DFT results

| formula | space group | system | method | DOS within ~0.2 eV of E<sub>F</sub> [states/eV per atom] |
|---|---|---|---|---|
| intermetallic Mg<sub>3</sub>Ga | P-6m2 | (11-20) surface, 4.8 Å slab | DFT (PBEsol) | 0.462 |